Computed values

diamond-cubic Ge (Fd-3m) with 3.12% of its atoms replaced by Ga (1.4×10²¹ cm⁻³), periodically doped with neutral impurities, r2SCAN cell parameters from before doping, excluding SOC, CB edge read at the L point by TASK on r2SCAN geometries (remark: not checked against measurements) => dopant scattering potential for holes (rms matrix element times cell volume, between states 0.78 Å⁻¹ apart and 0.40 eV from the band edge) 79 eV Å³
GaAs (space group F-43m) doped with Be to 1.4×10²¹ cm⁻³ (6.25% substitution of Ga), periodically repeated neutral dopants, lattice constants fixed at the undoped r2SCAN values, no SOC by r2SCAN meta-GGA (remark: not checked against measurements) => dopant scattering potential for holes (rms matrix element times cell volume, between states 0.78 Å⁻¹ apart and 0.29 eV from the band edge) 13 eV Å³
InAs (F-43m) with Cd on 3.12% of the In sites (5.6×10²⁰ cm⁻³), periodic array of neutral dopants, at the undoped r2SCAN+rVV10 lattice, no spin-orbit coupling by TASK on r2SCAN geometries (remark: not checked against measurements) => dopant scattering potential for holes (rms matrix element times cell volume, between states 0.52 Å⁻¹ apart and 0.24 eV from the band edge) 54 eV Å³
heavily Ga-doped Si$_3$Ge (P-4m2) with 1.04% substitution on the Si sublattice (3.8×10²⁰ cm⁻³), ordered alloy, periodic array of neutral dopants, site beside 2 Si and 2 Ge, at the undoped r2SCAN lattice, site symmetry mm2, no spin-orbit coupling by LAK on r2SCAN geometries (remark: not checked against measurements; another form is close in energy, and other methods may prefer it) => dopant scattering potential for holes (rms matrix element times cell volume, between states 0.49 Å⁻¹ apart and 0.25 eV from the band edge) 71 eV Å³
Si3Ge (P-4m2) with Al on 6.25% of the Ge sites (7.5×10²⁰ cm⁻³), ordered alloy, periodic array of neutral dopants, at the undoped r2SCAN lattice, no spin-orbit coupling by r2SCAN meta-GGA (remark: not checked against measurements) => dopant scattering potential for holes (rms matrix element times cell volume, between states 0.57 Å⁻¹ apart and 0.32 eV from the band edge) 77 eV Å³
GaN (P63mc) with Zn on 2.08% of the Ga sites (9.2×10²⁰ cm⁻³), periodic array of neutral dopants, at the undoped r2SCAN lattice, no spin-orbit coupling by HSE06 on r2SCAN geometries (remark: not checked against measurements) => dopant scattering potential for holes (rms matrix element times cell volume, between states 0.61 Å⁻¹ apart and 0.17 eV from the band edge) 61 eV Å³
heavily aluminum-doped Si$_3$Ge (P-4m2) with 4.17% silicon-site substitution (1.5×10²¹ cm⁻³), ordered alloy, periodic array of neutral dopants, site beside 2 Si and 2 Ge, at the undoped r2SCAN lattice, site symmetry mm2, no spin-orbit coupling by LAK on r2SCAN geometries (remark: not checked against measurements; another form is close in energy, and other methods may prefer it) => dopant scattering potential for holes (rms matrix element times cell volume, between states 0.81 Å⁻¹ apart and 0.34 eV from the band edge) 110 eV Å³
Fd-3m Ge_(1−x)Tl_x with x = 1.56% (6.8×10²⁰ substitutional Tl atoms per cm³), neutral dopants in a periodic supercell, undoped r2SCAN lattice parameters, without SOC, CBM taken at L by r2SCAN meta-GGA (remark: not checked against measurements) => dopant scattering potential for holes (rms matrix element times cell volume, between states 0.55 Å⁻¹ apart and 0.38 eV from the band edge) 120 eV Å³